With hybrid DFT (HSE06), we obtain for neutral indium on the arsenic site (InAs) in Ga2In2AsSb3 (No. 38) (calculated in a cell of 32 atoms) a calculated HOMO-LUMO gap of 0.000 eV.

With DFT (r2SCAN), we obtain for a neutral oxygen self-interstitial (O_i) in Sc4Y2O9 (No. 8) (30-atom supercell, elemental reference states) a defect formation enthalpy ΔHf of 1.12 eV.

With DFT (PBEsol), we obtain for a substitutional selenium impurity at the tellurium site (SeTe) (next to 3 Hg and 1 Zn) in ZnHgTe2 (No. 31) (1/16 substitution) a substitution energy of -0.22 eV.

With hybrid DFT (HSE06), we obtain for Cu3Co3Ti2 (No. 69) an atomic volume of 11.7 Å³ per atom.